Simulation summary

CaBCl5 (space group Cm) | r2SCAN+rVV10 | computed direct band gap: 3.04 eV